First-principles data

In$_2$Pd$_2$Ba (No. 129) by r2SCAN → occupation n_5p per In atom 2.1, mean energy of the filled indium 5p states measured from the Fermi level -2.35 eV
CuNi$_9$Ge$_2$ (No. 123) by r2SCAN → occupation n_3d per Ni atom 8.9, mean energy of the filled nickel 3d states measured from the Fermi level -2.03 eV, occupation n_3d per Cu atom 9.7, mean energy of the filled copper 3d states measured from the Fermi level -2.94 eV, occupation n_4s per Ge atom 1.5, mean energy of the filled germanium 4s states measured from the Fermi level -9.87 eV
Zr5Pb3O (P63/mcm) by r2SCAN → occupation n_4d per Zr atom 3.0, mean energy of the filled zirconium 4d states measured from the Fermi level -2.01 eV, occupation n_6s per Pb atom 1.4, mean energy of the filled lead 6s states measured from the Fermi level -9.53 eV, occupation n_6p per Pb atom 2.9, mean energy of the filled lead 6p states measured from the Fermi level -2.89 eV
RuNi$_2$Ta (No. 123) by r2SCAN → occupation n_5d per Ta atom 3.9, mean energy of the filled tantalum 5d states measured from the Fermi level -3.39 eV, occupation n_3d per Ni atom 8.8, mean energy of the filled nickel 3d states measured from the Fermi level -2.20 eV, occupation n_4d per Ru atom 7.4, mean energy of the filled ruthenium 4d states measured from the Fermi level -2.85 eV
Rb$_4$GeSiSe$_6$ (No. 8) by r2SCAN+rVV10 → occupation n_4p per Se atom 4.8, mean energy of the filled selenium 4p states measured from the valence band edge -1.50 eV
Mo$_2$TaZr (No. 44) by r2SCAN → occupation n_4d per Zr atom 3.1, mean energy of the filled zirconium 4d states measured from the Fermi level -1.89 eV, occupation n_5d per Ta atom 3.9, mean energy of the filled tantalum 5d states measured from the Fermi level -1.91 eV, occupation n_4d per Mo atom 5.3, mean energy of the filled molybdenum 4d states measured from the Fermi level -1.89 eV
BiCs$_2$Br$_5$ (No. 62) by r2SCAN+rVV10 → occupation n_5p per Cs atom 6.0, mean energy of the filled cesium 5p states measured from the valence band edge -6.43 eV, occupation n_6s per Bi atom 2.0, mean energy of the filled bismuth 6s states measured from the valence band edge -9.35 eV, occupation n_6p per Bi atom 2.0, occupation n_4p per Br atom 5.5
RuCs$_3$OF$_5$ (No. 107) by r2SCAN → occupation n_5p per Cs atom 5.9, mean energy of the filled cesium 5p states measured from the valence band edge -8.40 eV, occupation n_4d per Ru atom 5.8, mean energy of the filled ruthenium 4d states measured from the valence band edge -3.18 eV, occupation n_2p per O atom 4.8, mean energy of the filled oxygen 2p states measured from the valence band edge -3.27 eV
BaSn2 (I41/amd) by r2SCAN → occupation n_5p per Ba atom 6.0, mean energy of the filled barium 5p states measured from the Fermi level -14.08 eV, occupation n_5s per Sn atom 1.5, mean energy of the filled tin 5s states measured from the Fermi level -7.41 eV, occupation n_5p per Sn atom 3.1, mean energy of the filled tin 5p states measured from the Fermi level -2.47 eV
Sr$_2$Rb$_3$SbO$_6$ (No. 12) by r2SCAN → occupation n_2p per O atom 5.3, mean energy of the filled oxygen 2p states measured from the valence band edge -1.14 eV
Zn$_5$Ca$_4$Sr (No. 123) by r2SCAN → occupation n_3d per Zn atom 10, mean energy of the filled zinc 3d states measured from the Fermi level -7.17 eV
MgB3O3(OH)5·5H2O (P-1) by r2SCAN+rVV10 → occupation n_1s per H atom 0.4, mean energy of the filled hydrogen 1s states measured from the valence band edge -6.58 eV, occupation n_2p per B atom 1.1, mean energy of the filled boron 2p states measured from the valence band edge -5.26 eV, occupation n_2p per O atom 5.0, mean energy of the filled oxygen 2p states measured from the valence band edge -3.39 eV
GaLa$_3$N (No. 221) by r2SCAN+rVV10 → occupation n_4p per Ga atom 2.3, mean energy of the filled gallium 4p states measured from the Fermi level -1.08 eV, occupation n_2p per N atom 3.9, mean energy of the filled nitrogen 2p states measured from the Fermi level -3.07 eV
MnCo$_3$Te$_4$ (No. 215) by r2SCAN → occupation n_3d per Co atom 7.6, mean energy of the filled cobalt 3d states measured from the Fermi level -2.88 eV, occupation n_3d per Mn atom 5.6, mean energy of the filled manganese 3d states measured from the Fermi level -3.14 eV, occupation n_5s per Te atom 1.9, mean energy of the filled tellurium 5s states measured from the Fermi level -11.57 eV
V$_5$CuO$_{12}$ (No. 5) by r2SCAN+U → occupation n_3d per Cu atom 9.5, mean energy of the filled copper 3d states measured from the valence band edge -1.08 eV, occupation n_3d per V atom 2.9, mean energy of the filled vanadium 3d states measured from the valence band edge -5.09 eV, occupation n_2p per O atom 4.8, mean energy of the filled oxygen 2p states measured from the valence band edge -4.76 eV
Na2ThPa2Te6 (C2/m) by r2SCAN+rVV10 → occupation n_6d per Th atom 2.6, occupation n_5f per Th atom 0.5, mean energy of the filled thorium 5f states measured from the Fermi level -2.51 eV, occupation n_6d per Pa atom 2.5, occupation n_5f per Pa atom 1.9, mean energy of the filled protactinium 5f states measured from the Fermi level -0.80 eV
TiCr$_2$CoO$_6$ (No. 146) by r2SCAN+U → occupation n_3d per Co atom 7.2, mean energy of the filled cobalt 3d states measured from the valence band edge -2.65 eV, occupation n_3d per Cr atom 4.1, mean energy of the filled chromium 3d states measured from the valence band edge -2.33 eV, occupation n_3d per Ti atom 1.9, mean energy of the filled titanium 3d states measured from the valence band edge -4.14 eV
Ca2Rh2ZnSn3 (Cm) by r2SCAN → occupation n_5p per Sn atom 3.1, mean energy of the filled tin 5p states measured from the Fermi level -2.94 eV
PbS (No. 186) by r2SCAN+rVV10 → occupation n_6s per Pb atom 1.9, mean energy of the filled lead 6s states measured from the valence band edge -7.60 eV, occupation n_6p per Pb atom 1.5, occupation n_3p per S atom 4.7, mean energy of the filled sulfur 3p states measured from the valence band edge -2.82 eV
InFe$_4$Y$_4$ (No. 12) by r2SCAN → occupation n_4d per Y atom 2.1, mean energy of the filled yttrium 4d states measured from the Fermi level -1.69 eV, occupation n_3d per Fe atom 6.8, mean energy of the filled iron 3d states measured from the Fermi level -2.28 eV, occupation n_5s per In atom 1.2, mean energy of the filled indium 5s states measured from the Fermi level -6.16 eV
InRuLa$_5$ (No. 123) by r2SCAN → occupation n_5d per La atom 2.2, mean energy of the filled lanthanum 5d states measured from the Fermi level -1.44 eV, occupation n_4f per La atom 0.2, mean energy of the filled lanthanum 4f states measured from the Fermi level -1.21 eV, occupation n_4d per Ru atom 7.3, mean energy of the filled ruthenium 4d states measured from the Fermi level -2.06 eV
TlUP$_2$O$_8$ (No. 164) by r2SCAN+U → occupation n_6s per Tl atom 1.9, mean energy of the filled thallium 6s states measured from the valence band edge -2.10 eV, occupation n_6p per Tl atom 0.3, mean energy of the filled thallium 6p states measured from the valence band edge -2.38 eV, occupation n_6d per U atom 1.6, mean energy of the filled uranium 6d states measured from the valence band edge -4.46 eV
Ag$_6$F$_5$ (No. 12) by r2SCAN → occupation n_4d per Ag atom 9.9, mean energy of the filled silver 4d states measured from the Fermi level -2.66 eV, occupation n_2p per F atom 5.7, mean energy of the filled fluorine 2p states measured from the Fermi level -4.52 eV
CaIr2GaSi (P4/nmm) by r2SCAN → occupation n_5d per Ir atom 8.3, mean energy of the filled iridium 5d states measured from the Fermi level -3.14 eV, occupation n_4s per Ga atom 1.2, mean energy of the filled gallium 4s states measured from the Fermi level -7.08 eV, occupation n_4p per Ga atom 2.2, mean energy of the filled gallium 4p states measured from the Fermi level -3.95 eV
V$_2$MnNa$_2$S$_6$ (No. 12) by r2SCAN → occupation n_3d per Mn atom 5.2, mean energy of the filled manganese 3d states measured from the Fermi level -3.80 eV, occupation n_3d per V atom 3.6, mean energy of the filled vanadium 3d states measured from the Fermi level -2.07 eV, occupation n_3p per S atom 4.8, mean energy of the filled sulfur 3p states measured from the Fermi level -3.27 eV
Ni$_2$LaP$_4$ (No. 139) by r2SCAN → occupation n_3p per P atom 3.6, mean energy of the filled phosphorus 3p states measured from the Fermi level -5.10 eV
AlKTe$_2$ (No. 15) by r2SCAN+rVV10 → occupation n_3p per K atom 6.0, mean energy of the filled potassium 3p states measured from the valence band edge -13.84 eV, occupation n_3p per Al atom 1.8, occupation n_5s per Te atom 1.7, mean energy of the filled tellurium 5s states measured from the valence band edge -10.40 eV, occupation n_5p per Te atom 4.7
AlRbCs$_2$H$_6$ (No. 225) by r2SCAN → occupation n_1s per H atom 1.4, mean energy of the filled hydrogen 1s states measured from the valence band edge -1.50 eV
VGaO$_3$ (No. 63) by r2SCAN+U → occupation n_2p per O atom 5.0, mean energy of the filled oxygen 2p states measured from the valence band edge -4.10 eV
SnAg$_2$Sc (No. 59) by r2SCAN → occupation n_5p per Sn atom 3.4, mean energy of the filled tin 5p states measured from the Fermi level -2.93 eV
Zn$_6$Sc$_2$Ca (No. 191) by r2SCAN → occupation n_3d per Sc atom 2.2, mean energy of the filled scandium 3d states measured from the Fermi level -1.55 eV, occupation n_3d per Zn atom 10, mean energy of the filled zinc 3d states measured from the Fermi level -7.25 eV
CrY$_3$O$_6$ (No. 148) by r2SCAN+U → occupation n_4d per Y atom 1.2, mean energy of the filled yttrium 4d states measured from the valence band edge -3.20 eV, occupation n_3d per Cr atom 4.1, mean energy of the filled chromium 3d states measured from the valence band edge -1.98 eV, occupation n_2p per O atom 5.0, mean energy of the filled oxygen 2p states measured from the valence band edge -2.70 eV